Ni₂Mo (P6/mmm) was studied in PET-OMAD-S (machine-learned potential), where its bulk modulus B equals 243 GPa. Within PBEsol, Zn₂Hg₂BeSe₅ (I4̄m2) is found to have a bulk modulus B of 61 GPa. Within PBEsol, Co₂LuLaSi₂ (Imma) is found to have a bulk modulus B of 66 GPa. Within PBEsol, CdHg₄Se₄Te (Imm2) is found to have a bulk modulus B of 49 GPa. Sn₆SiC (P3m1) was studied in optB88-vdW, where its bulk modulus B equals 42 GPa. Within PBEsol, Cd7S4Se3 (R3m) is found to have a bulk modulus B of 57 GPa. Within EAM (force field), Ti6Mo2Cu3Ni (I4mm) is found to have a bulk modulus B of 129 GPa. Within PBEsol, CaB₂Te₄ (Cccm) is found to have a bulk modulus B of 35 GPa. Within PBEsol, ZnCoBa₂O₂Se₂ (P3m1) (remark: not the ground state) is found to have a bulk modulus B of 59 GPa. Within HSE06, RuRhInSn (F-43m) is found to have a bulk modulus B of 185 GPa. Ni3In2Sn (P6/mmm) was studied in MACE-MPA-0 (machine-learned potential), where its bulk modulus B equals 105 GPa. Within PBEsol, Zn₂La₃Ge (P4/mmm) is found to have a bulk modulus B of 55 GPa. Within SevenNet-l3i5 (machine-learned potential), Cd2InN (R-3m) is found to have a bulk modulus B of 56 GPa. Lu₃MgC (Pm3̄m) was studied in PET-OMAD-S (machine-learned potential), where its bulk modulus B equals 79 GPa. GaIn₄P₄As (Imm2) was studied in PET-OMat-S (machine-learned potential), where its bulk modulus B equals 59 GPa. HfScN₂ (R3̄m) was studied in PET-MAD-S 1.6 (machine-learned potential), where its bulk modulus B equals 221 GPa. TiTa₂GeSi₅ (C2) was studied in PBEsol, where its bulk modulus B equals 178 GPa. K₄Br₂IClF₄ (Amm2) was studied in PBEsol, where its bulk modulus B equals 20 GPa. ordered AlP₀.₆As₀.₄ (R3m) was studied in PBEsol, where its bulk modulus B equals 81 GPa. Within PBEsol, MoWTa₂C₄ (P3m1) is found to have a bulk modulus B of 344 GPa. Within r2SCAN, In₃Mg (Pm3̄m) is found to have a bulk modulus B of 45 GPa. Within PET-MAD-S 1.6 (machine-learned potential), Al₃NP₂ (P6₃mc) is found to have a bulk modulus B of 98 GPa. AuSrBaAs (F4̄3m) was studied in PET-MAD-S 1.6 (machine-learned potential), where its bulk modulus B equals 42 GPa. Within PET-OMAD-S (machine-learned potential), ordered Ge₀.₂Si₀.₈ (Imma) is found to have a bulk modulus B of 83 GPa.